DFT results

According to r2SCAN+rVV10, from the elastic constants, V₅K₃O₁₄ (P-1, no. 2) has a longitudinal sound speed of a polycrystal of 4.00 km/s, a shear sound speed of a polycrystal of 1.95 km/s and a Debye temperature from the elastic constants of 265 K.
According to r2SCAN, from the elastic constants, cristobalite-type BPO₄ has a longitudinal sound speed of a polycrystal of 7.40 km/s, a shear sound speed of a polycrystal of 4.87 km/s and a Debye temperature from the elastic constants of 726 K.
According to r2SCAN, from the elastic constants, Be₃Li₃As₂P (P4/nmm, no. 129) has a longitudinal sound speed of a polycrystal of 6.10 km/s, a shear sound speed of a polycrystal of 3.64 km/s and a Debye temperature from the elastic constants of 490 K.
According to r2SCAN, from the elastic constants, BaSr3Sc2Ga2O10 (P1) has a longitudinal sound speed of a polycrystal of 6.31 km/s, a shear sound speed of a polycrystal of 3.49 km/s and a Debye temperature from the elastic constants of 474 K.